Simulation summary

DFT-PBEsol gives the neutral hydrogen vacancy in CdCaPH (P6₃mc, #186) (32-atom supercell) (remark: doubtful: the moment doesn't fit the electron count, so bands are partly filled on this k-mesh) a total spin moment m_s of the cell of 0.889 μ_B and a largest local spin magnetic moment μ_spin of 0.092 μ_B. DFT-r2SCAN gives In substituting for Zn (site 4 of 4) in Cd4Zn4Se7Te (Pm) (1 in 8) (remark: doubtful: the moment doesn't fit the electron count, so bands are partly filled on this k-mesh) a total spin moment m_s of the cell of 0.667 μ_B and a largest local spin magnetic moment μ_spin of 0.145 μ_B. optB88-vdW gives tantalum on the zirconium site (site 2 of 2) in Zr₃Y₄O₁₂ (P-1, #2) (1-in-6 replacement) a total spin moment m_s of the cell of 1 μ_B and a largest local spin magnetic moment μ_spin of 0.557 μ_B. DFT-r2SCAN predicts that chromium on the germanium site in kesterite ZnCu₂GeTe₄ (1-in-4 replacement) (remark: doubtful: the moment doesn't fit the electron count, so bands are partly filled on this k-mesh) has a total spin moment m_s of the cell of 2.218 μ_B and a largest local spin magnetic moment μ_spin of 3.336 μ_B. DFT-r2SCAN gives chlorine on the fluorine site in rutile-type NiF₂ (1-in-16 replacement) a total spin moment m_s of the cell of 0.000 μ_B and a largest local spin magnetic moment μ_spin of 1.751 μ_B. DFT (LDA) gives the neutral nitrogen vacancy in RbC₂N₂I₃ (Pmmn, #59) (32-atom supercell) a total spin moment m_s of the cell of 1 μ_B. SCAN0 gives the neutral silicon vacancy (site 11 of 15) in SnSi₁₅ (Cm, #8) (48-atom supercell) (remark: doubtful) a total spin moment m_s of the cell of 0.500 μ_B and a largest local spin magnetic moment μ_spin of 0.180 μ_B. DFT (LDA) gives neutral antisite gallium on the phosphorus sublattice (site 1 of 3) in AlGaPSb (P3m1, #156) (48-atom supercell) (remark: doubtful: the moment doesn't fit the electron count, so bands are partly filled on this k-mesh) a total spin moment m_s of the cell of 1.095 μ_B and a largest local spin magnetic moment μ_spin of 0.235 μ_B. SCAN+rVV10 gives lead on the indium site in hexagonal InGdO₃ (1-in-6 replacement) a total spin moment m_s of the cell of 41 μ_B and a largest local spin magnetic moment μ_spin of 6.833 μ_B. TASK predicts that mercury on the aluminum site in Al₂BeSiN₄ (I-42m, #121) (1-in-16 replacement) has a total spin moment m_s of the cell of 0.996 μ_B and a largest local spin magnetic moment μ_spin of 0.124 μ_B. PBEsol+SOC gives iridium on the tantalum site in M-TaYO₄ (1-in-4 replacement) (remark: doubtful: the moment doesn't fit the electron count, so bands are partly filled on this k-mesh) a total spin moment m_s of the cell of 1.08 μ_B, a largest local spin magnetic moment μ_spin of 0.570 μ_B and a largest single-atom μ_orb (magnitude) of 0.148 μ_B. DFT-r2SCAN predicts that neutral antisite nickel on the vanadium sublattice in V₂NiF₁₂ (P-1, #2) (45-atom supercell) has a total spin moment m_s of the cell of 7 μ_B and a largest local spin magnetic moment μ_spin of 1.928 μ_B. optB86b-vdW gives aluminum on the titanium site in SnTiS₄ (P-3m1, #164) (12.5% Al substitution) (remark: doubtful) a total spin moment m_s of the cell of 0.023 μ_B and a largest local spin magnetic moment μ_spin of 0.002 μ_B. AM05 predicts that the neutral indium vacancy in Al₃InP₃Sb (R3m, #160) (32-atom supercell) (remark: doubtful: the moment doesn't fit the electron count, so bands are partly filled on this k-mesh) has a total spin moment m_s of the cell of 0.777 μ_B and a largest local spin magnetic moment μ_spin of 0.193 μ_B. DFT-r2SCAN predicts that the neutral zinc vacancy (site 1 of 3) in Zn₃Cd₂MgS₆ (Cm, #8) (36-atom supercell) (remark: doubtful: the moment doesn't fit the electron count, so bands are partly filled on this k-mesh) has a total spin moment m_s of the cell of 1.881 μ_B and a largest local spin magnetic moment μ_spin of 0.264 μ_B. DFT-r2SCAN gives the neutral chlorine vacancy in PdK₂F₃Cl (Amm2, #38) (28-atom supercell) a total spin moment m_s of the cell of 1 μ_B and a largest local spin magnetic moment μ_spin of 0.670 μ_B. DFT-r2SCAN gives carbon on the sulfur site in rock-salt CdS (Fm-3m, #225) (1-in-16 replacement) (remark: doubtful) a total spin moment m_s of the cell of 2 μ_B and a largest local spin magnetic moment μ_spin of 0.561 μ_B. DFT (LDA) gives nitrogen on the sulfur site (next to 2 Ag and 2 Ga) in Ga₂AgS₃I (Cm, #8) (1-in-15 replacement) a total spin moment m_s of the cell of 0.964 μ_B and a largest local spin magnetic moment μ_spin of 0.356 μ_B. DFT-PBEsol gives tin on the indium site (site 3 of 5) in In₅P₂Sb₃ (Cm, #8) (1-in-15 replacement) (remark: doubtful) a total spin moment m_s of the cell of 0.107 μ_B and a largest local spin magnetic moment μ_spin of 0.016 μ_B. DFT-PBEsol predicts that chromium on the manganese site (7-fold site) in MnSe (Pmm2, #25) (1-in-12 replacement) has a total spin moment m_s of the cell of 0.977 μ_B and a largest local spin magnetic moment μ_spin of 3.684 μ_B. RS-DDH gives phosphorus on the oxygen site in double perovskite ScBa₂SbO₆ (1-in-24 replacement) a total spin moment m_s of the cell of 1 μ_B and a largest local spin magnetic moment μ_spin of 0.442 μ_B. TASK gives Mo substituting for Ga in GaS (R-3m) (1 in 14) a total spin moment m_s of the cell of 1 μ_B and a largest local spin magnetic moment μ_spin of 0.857 μ_B. PBEsol+SOC gives copper on the cadmium site in In₂CdO₄ (I4₁/amd, #141) (1-in-4 replacement) a total spin moment m_s of the cell of 0.993 μ_B, a largest local spin magnetic moment μ_spin of 0.581 μ_B and a largest single-atom μ_orb (magnitude) of 0.188 μ_B. r2SCAN+D3(BJ)-ATM predicts that the neutral rubidium vacancy in Li₄RbCsSb₂ (Pmm2, #25) (32-atom supercell) (remark: doubtful) has a total spin moment m_s of the cell of 0.500 μ_B and a largest local spin magnetic moment μ_spin of 0.046 μ_B. DFT-HSE06 predicts that Cd25Fe2S27 (I4mm) (middle pair) has a total spin moment m_s of the cell of 8 μ_B and a largest local spin magnetic moment μ_spin of 3.578 μ_B. DFT-PBEsol predicts that a neutral arsenic interstitial in MnTlAsI₆ (P312, #149) (27-atom supercell) has a total spin moment m_s of the cell of 14 μ_B and a largest local spin magnetic moment μ_spin of 4.416 μ_B. DFT-r2SCAN gives calcium on the scandium site in AlScLa₂O₆ (P2₁/c, #14) (1-in-4 replacement) (remark: doubtful: the moment doesn't fit the electron count, so bands are partly filled on this k-mesh) a total spin moment m_s of the cell of 0.633 μ_B and a largest local spin magnetic moment μ_spin of 0.054 μ_B. DFT-PBEsol predicts that neutral antisite zinc on the sulfur sublattice in gunningite (H₂ZnSO₅) (36-atom supercell) has a total spin moment m_s of the cell of 4 μ_B and a largest local spin magnetic moment μ_spin of 0.803 μ_B. DFT-PBEsol predicts that thallium on the lead site in a sheet of ZnPbSeTe (1-in-9 replacement) (remark: doubtful) has a total spin moment m_s of the cell of 0.500 μ_B and a largest local spin magnetic moment μ_spin of 0.061 μ_B. r2SCAN+rVV10 predicts that the neutral oxygen vacancy in PtMnBaO₆ (P312, #149) (27-atom supercell) has a total spin moment m_s of the cell of 5 μ_B and a largest local spin magnetic moment μ_spin of 2.413 μ_B. r2SCAN+D3(BJ) gives the neutral iodine vacancy (site 3 of 3) in Pb₂BaI₆ (R-3m, #166) (36-atom supercell) (remark: doubtful: the moment doesn't fit the electron count, so bands are partly filled on this k-mesh) a total spin moment m_s of the cell of 0.556 μ_B and a largest local spin magnetic moment μ_spin of 0.021 μ_B. DFT-r2SCAN predicts that silver on the manganese site in AlFe₂Mn (I4/mmm, #139) (1-in-8 replacement) (remark: doubtful: the moment doesn't fit the electron count, so bands are partly filled on this k-mesh) has a total spin moment m_s of the cell of 20.12 μ_B and a largest local spin magnetic moment μ_spin of 3.363 μ_B.